First-principles data

trigonal V2Ti4CN in P-3m1
functional: revTPSS
density of states within about 0.2 eV of the Fermi energy: 1.138 states/eV per atom

Ti3Ir2Pt in P4/mmm, +2.4% biaxial strain in the (001) plane
functional: mBEEF
density of states within about 0.2 eV of the Fermi energy: 1.000 states/eV per atom
E_strained − E_unstrained: 16.87 meV per atom
average in-plane normal stress (+ tensile, − compressive): 6.546 GPa

TaPdTe3S in P3m1
functional: r²SCAN+D3(BJ)
density of states within about 0.2 eV of the Fermi energy: 0.540 states/eV per atom
Hill-averaged shear modulus GH: 19.35 GPa
Young's modulus (Voigt–Reuss–Hill average): 49.56 GPa
Hill-averaged Poisson ratio: 0.281

orthorhombic Al2NiCo in Pmc21
functional: HISS
remark: doubtful: it relaxed to a cell whose proportions differ from the given one's by over 8%
density of states within about 0.2 eV of the Fermi energy: 0.327 states/eV per atom